Calculated properties

crystal, space group, case, theory, remark, result
GeAsSe, "Pnna, orthorhombic", B interstitial, hybrid DFT (HSE06), a lower state may be missing; the guest may have taken a host atom's site; a charge may not be stable; this method missed its lab check, charge-state transition level (3+/+) referenced to the VBM 0.12 eV; charge-state transition level (+/0) referenced to the VBM 1.31 eV; charge-state transition level (+/0) under the CBM 0.98 eV
wurtzite ZnO, P63mc, "As on Zn's site, net spin 0 μB at charge +3 and 1 μB at charge +2", DFT (r2SCAN), one charge is never the lowest (negative U); this method missed its lab check, charge-state transition level (3+/2+) referenced to the VBM 1.04 eV; charge-state transition level (3+/2+) under the CBM 0.22 eV
Nb on W's site beside C on Se's site in free-standing monolayer 2H-WSe2, -, -, rev-vdW-DF2, such values missed their lab check, charge-state transition level (+/0) referenced to the VBM -0.23 eV; charge-state transition level (+/0) under the CBM 1.83 eV; ε(+1/0) vs. vacuum -5.54 eV; charge-state transition level (0/-) referenced to the VBM 0.50 eV; charge-state transition level (0/-) under the CBM 1.09 eV; ε(0/-1) vs. vacuum -4.81 eV
zinc-blende GaP, F-43m, "Te on P's site next to a vacancy of Ga, in its lowest form at each charge", hybrid DFT (HSE06), not checked against measurements, charge-state transition level (-/2-) referenced to the VBM 0.85 eV; pressure coefficient of ε(-1/-2) − EV -14 meV/GPa; pressure coefficient of the depth of the (-1/-2) charge transition level below the conduction band edge -6 meV/GPa
free-standing 1T-SnS₂ monolayer with Re at the Sn site, -, -, dielectric-dependent range-separated hybrid r²SCAN, the defect holds the carrier little better than the perfect sheet does; such values missed their lab check, charge-state transition level (2+/+) referenced to the VBM 0.34 eV; charge-state transition level (2+/+) under the CBM 3.25 eV; ε(+2/+1) vs. vacuum -7.69 eV
rutile germanium dioxide, -, "Co at the Ge position, net spin moment: 0 μB for charge -1, 1 μB for charge -2, metastable defect configuration for charge -2", DFT (r2SCAN), a lower electronic state was found; one charge would lose its carrier to a band; this method missed its lab check, charge-state transition level (-/2-) referenced to the VBM 3.30 eV; charge-state transition level (-/2-) under the CBM -0.79 eV
extra Ge atom in organosilicate glass (SiCOH) with CH₂ as a quarter of its bridges, -, averaged over the lowest-energy site in each cell, PBEsol on r²SCAN geometries, not checked against measurements; the glass is a bond-switching model, charge-state transition level (2+/+) referenced to the VBM 1.06 eV; charge-state transition level (+/0) referenced to the VBM 1.29 eV
zincblende zinc telluride, -, C at the Zn position, G₀W₀@r²SCAN + r²SCAN+rVV10 relaxation energies, "spin-orbit coupling matters here, and is left out; a charge may not be stable; not converged with the cell's size; not checked against measurements", charge-state transition level (2+/+) referenced to the VBM 0.34 eV
silicon carbodiimide nitride (Si₂CN₄), "Aea2, orthorhombic", "S at the N position, site 8b, first coordination shell 1 × C, average site–C distance 1.21 Å", DD-RSH-CAM, the carriers may be the host's own; a charge may not be stable; this method missed its lab check, charge-state transition level (-/2-) referenced to the VBM 6.01 eV; charge-state transition level (-/2-) under the CBM 1.45 eV
α-silicon nitride, "P31c, trigonal", "Re at the Si position, Wyckoff 6c, CN = 4 (N), d_avg = 1.74 Å", r²SCAN with HSE06 band edges, "spin-orbit coupling matters here, and is left out; less sure for a partly filled d or f shell; an unsure finite-size correction; the host's gap may be too narrow", charge-state transition level (-/4-) referenced to the VBM 5.25 eV; charge-state transition level (-/4-) under the CBM 0.88 eV
zincblende cadmium telluride, "F4̄3m, cubic", Ti at the Cd position, r²SCAN+rVV10 with HSE06 band edges, "spin-orbit coupling matters here, and is left out; less sure for a partly filled d or f shell; this method missed its lab check", charge-state transition level (2+/+) referenced to the VBM 0.33 eV; charge-state transition level (2+/+) under the CBM 1.25 eV; charge-state transition level (+/0) referenced to the VBM 0.89 eV; charge-state transition level (+/0) under the CBM 0.69 eV
O_i in amorphous InGaZnO₄ with a low mass density of 5.24 g/cm³, -, "at a site where it rests at charge 0 as a peroxide ion, with O bonded to Zn at 1.96 Å, Zn at 2.10 Å, In at 2.23 Å, and O bonded to Zn at 2.01 Å, In at 2.32 Å", DFT (r2SCAN), "a learned potential made the glass; not checked against measurements, and a related check on crystals missed; one site in one model; a lower form exists", charge-state transition level (0/2-) referenced to the VBM 0.63 eV